First-principles data

Formula  Symmetry  Case  Functional  Remark  Result
Ga4B2As3Sb3  P3m1  +1.5% biaxial strain in the (0001) plane, other dimensions held  r²SCAN  -  average nearest-neighbor distance 2.382 Å; minimum first-shell coordination distance d_min of As 2.067 Å; longest center-to-vertex distance in the As coordination polyhedron 2.446 Å
YCuP  P-62m  with the lattice vectors of YRuP  r²SCAN  -  average nearest-neighbor distance 2.618 Å; average Cu-site bond length (12 nearest neighbors) 2.853 Å
Ba₂CaO₃  C2/c  +2.4% shear, axes [001] and [010]  r²SCAN  -  average nearest-neighbor distance 2.320 Å; minimum first-shell coordination distance d_min of O 2.183 Å; longest center-to-vertex distance in the O coordination polyhedron 2.255 Å
Cd₄Al  Immm  -  r²SCAN  doubtful: two programs disagree under PBEsol  average nearest-neighbor distance 2.972 Å
Co₃NiSi₈  Pm-3m  ε_biax = +4.5% in the (110) plane, all other strains zero  r²SCAN  -  average nearest-neighbor distance 2.358 Å; minimum first-shell coordination distance d_min of Co 2.354 Å; longest center-to-vertex distance in the Co coordination polyhedron 2.380 Å
A15-type V₃Ge  -  +3.6% shear, axes [001] and [110]  r²SCAN  -  average nearest-neighbor distance 2.437 Å; minimum first-shell coordination distance d_min of V 2.366 Å; longest center-to-vertex distance in the V coordination polyhedron 2.994 Å
Mg4SSe3  Pm-3m  -1.5% uniaxial strain along [001], other dimensions held  r²SCAN  -  average nearest-neighbor distance 2.660 Å; minimum first-shell coordination distance d_min of Mg 2.660 Å; longest center-to-vertex distance in the Mg coordination polyhedron 2.700 Å
Pt₃In₂Cu  P-3m1  with the lattice vectors of Pt₃Ag₂Cu  r²SCAN  -  average nearest-neighbor distance 2.696 Å; average In-site bond length (12 nearest neighbors) 2.826 Å
Hf3Pt2SSe9  P3m1  +1% uniaxial strain along [1-100], other dimensions held  r2SCAN+rVV10  -  average nearest-neighbor distance 2.590 Å; minimum first-shell coordination distance d_min of Hf 2.552 Å; longest center-to-vertex distance in the Hf coordination polyhedron 2.686 Å
SnGe₃  R3m  ε_biax = +1% in the (0001) plane, all other strains zero  r²SCAN  -  average nearest-neighbor distance 2.524 Å; minimum first-shell coordination distance d_min of Ge 2.464 Å; longest center-to-vertex distance in the Ge coordination polyhedron 2.664 Å
MgTe  F-43m  +2% uniaxial strain along [110], other dimensions held  r²SCAN  -  average nearest-neighbor distance 2.811 Å; minimum first-shell coordination distance d_min of Te 2.811 Å; longest center-to-vertex distance in the Te coordination polyhedron 2.822 Å
Bi₄As₂Se₃  P-3m1  -3% [1-100] uniaxial strain, lateral dimensions fixed  HSE06+D3  -  average nearest-neighbor distance 2.836 Å; minimum first-shell coordination distance d_min of Se 2.795 Å; longest center-to-vertex distance in the Se coordination polyhedron 3.061 Å
MgPb₃SnS₅  R3m  -3.6% [0001] uniaxial strain, lateral dimensions fixed  r²SCAN  -  average nearest-neighbor distance 2.833 Å; minimum first-shell coordination distance d_min of Pb 2.917 Å; longest center-to-vertex distance in the Pb coordination polyhedron 2.953 Å
Ga₂Al₄N₅P  P3m1  ε_biax = +2.25% in the (11-20) plane, all other strains zero  r²SCAN  -  average nearest-neighbor distance 1.963 Å; minimum first-shell coordination distance d_min of N 1.918 Å; longest center-to-vertex distance in the N coordination polyhedron 2.007 Å
Ta₂TiNi  P4mm  with the lattice vectors of Zr₂TiNi  GGA-PBEsol  -  average nearest-neighbor distance 2.786 Å; average Ta-site bond length (13 nearest neighbors) 3.016 Å
Au  Fm-3m  +1.5% uniaxial strain along [001]  r²SCAN  -  average nearest-neighbor distance 2.895 Å; minimum first-shell coordination distance d_min of Au 2.895 Å; longest center-to-vertex distance in the Au coordination polyhedron 2.927 Å
PtAg₃  Pm-3m  ε_biax = +2% in the (111) plane, all other strains zero  r²SCAN  -  average nearest-neighbor distance 2.884 Å; minimum first-shell coordination distance d_min of Pt 2.884 Å; longest center-to-vertex distance in the Pt coordination polyhedron 2.922 Å
RuPt₂Li  P4/mmm  with the lattice vectors of RuPt₂Au  r²SCAN  -  average nearest-neighbor distance 2.723 Å; average Li-site bond length (12 nearest neighbors) 2.859 Å
InGa2BAs4  R3m  -2.4% biaxial strain in the (0001) plane, other dimensions held  r²SCAN  -  average nearest-neighbor distance 2.308 Å; minimum first-shell coordination distance d_min of In 2.511 Å; longest center-to-vertex distance in the In coordination polyhedron 2.582 Å
YScCuAg  F-43m  with the lattice vectors of YScAuAg  r²SCAN  -  average nearest-neighbor distance 3.036 Å; average Cu-site bond length (8 nearest neighbors) 3.036 Å
Ni7Cu  Fm-3m  on the lattice of Ni7Ag  r²SCAN  -  average nearest-neighbor distance 2.524 Å; average Cu-site bond length (12 nearest neighbors) 2.524 Å
Ca₂SnF₈  C2/m  +0.75% shear, axes [010] and [001]  r²SCAN  -  average nearest-neighbor distance 2.066 Å; minimum first-shell coordination distance d_min of Sn 1.936 Å; longest center-to-vertex distance in the Sn coordination polyhedron 1.991 Å
Cu₂ZnSnS₄  P-42m  ε_biax = -3.6% in the (001) plane, all other strains zero  r²SCAN  -  average nearest-neighbor distance 2.264 Å; minimum first-shell coordination distance d_min of Sn 2.396 Å; longest center-to-vertex distance in the Sn coordination polyhedron 2.396 Å
Li2Ga2S3Se  C2  -  r²SCAN  doubtful: two programs disagree under PBEsol  average nearest-neighbor distance 2.335 Å; lattice constant b 5.618 Å; c-axis length 5.685 Å; Ga–neighbour distance averaged over the 4 closest atoms 2.316 Å
YGa₂  Cmcm  with the lattice vectors of ScGa₂  GGA-PBEsol  -  average nearest-neighbor distance 2.776 Å; average Y-site bond length (12 nearest neighbors) 2.964 Å
LuScTa₂O₈  C2  with the lattice vectors of YLuTa₂O₈  r²SCAN  -  average nearest-neighbor distance 1.962 Å; average Sc-site bond length (8 nearest neighbors) 2.315 Å
Sc₂AlF₉  P-3m1  ε_biax = -2.4% in the (0001) plane, all other strains zero  r²SCAN  -  average nearest-neighbor distance 1.860 Å; minimum first-shell coordination distance d_min of F 1.779 Å; longest center-to-vertex distance in the F coordination polyhedron 1.985 Å
Fe2Sb2O7  C2/m  -  GGA-PBEsol  not the ground state  average nearest-neighbor distance 1.950 Å; a 6.557 Å; lattice constant b 8.663 Å; c-axis length 5.426 Å; conventional unit-cell parameter β 100.9 deg
Zr₂TaNbO₈F₂  P2  ε_biax = +2.25% in the (001) plane, all other strains zero  HSE06  -  average nearest-neighbor distance 1.953 Å; minimum first-shell coordination distance d_min of Zr 2.036 Å; longest center-to-vertex distance in the Zr coordination polyhedron 2.424 Å
Zr2V2C3Si  Imm2  on the lattice of Zr2Ta2C3Si  r²SCAN  -  average nearest-neighbor distance 2.135 Å; average V-site bond length (6 nearest neighbors) 2.352 Å
CaF2  Fm-3m  +2.25% shear strain between [001] and [110]  r²SCAN  -  average nearest-neighbor distance 2.338 Å; minimum first-shell coordination distance d_min of F 2.338 Å; longest center-to-vertex distance in the F coordination polyhedron 2.374 Å
Cd7Sn  Fm-3m  on the lattice of Ag7Sn  r²SCAN  -  average nearest-neighbor distance 2.941 Å; average Cd-site bond length (12 nearest neighbors) 2.941 Å